Simulation summary

According to LDA, Si substituting for In (site 1 of 3) in In5Sn3 (space group P4/mmm) (1 in 20) (remark: doubtful: it includes the strain energy of another functional's geometry) has a substitution energy of 0.90 eV. At the PET-OMat-S (machine-learned potential) level, substitutional Ba on the K site in KTlCl2 (space group R3m) (1 in 7) shows a substitution energy of -0.73 eV. According to PBEsol, substitutional Si on the B site in Li2AlBS4 (space group I-4) (1 in 8) has a substitution energy of 1.27 eV. At the r2SCAN level, substitutional Zn on the Cu site in Sr3Au4Cu2 (space group C2/m) (1 in 6) shows a substitution energy of -0.38 eV. According to r2SCAN-L, substitutional Y on the Sr site in Sr4SbAs (space group P4/mmm) (1 in 16) (remark: doubtful: it includes the strain energy of another functional's geometry) has a substitution energy of 0.76 eV. At the PBEsol level, substitutional Pd on the Nb site in Nb2AlC MAX phase (1 in 16) shows a substitution energy of 2.15 eV. At the LDA level, Ir substituting for Co in V6RuCo (space group Pm-3) (1 in 4) (remark: doubtful: it includes the strain energy of another functional's geometry) shows a substitution energy of -1.16 eV. According to HSE06, substitutional Ge on the Ga site in β-silver gallate (1 in 8) (remark: doubtful: it includes the strain energy of another functional's geometry) has a substitution energy of 0.88 eV.